Calculated properties

crystal  symmetry  case  functional  remark  result
Ba2BiTaO6  C2/m, monoclinic  -  DFT (PBEsol)  without LO-TO splitting  highest-frequency Γ mode without LO–TO splitting 759 cm^-1
Zn2PtAg  P4/mmm, tetragonal  -  DFT (PBEsol)  -  resistivity–mean free path product in the basal plane 13.73 10⁻¹⁶ Ω m²; (ρλ)_c 9.074 10⁻¹⁶ Ω m²; polycrystalline Poisson's ratio ν (Hill average) 0.344; longitudinal sound velocity vl (polycrystalline) 4.138 km s⁻¹; aggregate shear-wave velocity VS 2.017 km s⁻¹; Debye temperature derived from elastic moduli 275.8 K
Ag5Li  Pmmm, orthorhombic  -  MACE-MPA-0 (machine-learned potential)  -  softest optical mode frequency at q = 0 (negative if unstable) 37.20 cm^-1
Rb3K2I5  Immm, orthorhombic  -  DFT (PBEsol)  -  harmonic mean of the directional hole effective masses 1.123 m_e
Sc2AlF9  P-3m1, trigonal  -  DD-r2SCANH  -  calculated energy gap 13.43 eV
MoWS6  P4cc  -  rVV10  doubtful: the cell and its end members may not have kept one structure  ΔE_mix vs. P4/ncc WS3 and P4/ncc MoS3 -0.098 meV atom⁻¹
MoNi  Pmma, orthorhombic  +4.5% [001]/[100] shear strain  r2SCAN meta-GGA  without LO-TO splitting  highest-frequency Γ mode without LO–TO splitting 266 cm^-1
Ag10SiGe  Imm2  -  PET-OMat-S (machine-learned potential)  -  enthalpy of formation 0.08 eV per atom
RhNiCuSi  F-43m, cubic  -  DFT (PBEsol)  -  DOS within ~0.2 eV of EF 0.540 states/eV per atom; average band velocity magnitude at EF 4.499 10⁵ m/s; elastic stiffness coefficient c11 217.6 GPa; elastic stiffness coefficient c12 238.8 GPa; elastic stiffness coefficient c44 81.72 GPa
BeHg2Zn2Te5  R3m  -  PET-OMat-S (machine-learned potential)  without LO-TO splitting  highest-frequency Γ mode without LO–TO splitting 460 cm^-1
ScPt2Ni  P4/mmm, tetragonal  -  r2SCAN meta-GGA  -  magnetization M 0.16 μB per atom
ScPdCdZn  F-43m, cubic  -  DFT (PBEsol)  without LO-TO splitting  highest-frequency Γ mode without LO–TO splitting 233 cm^-1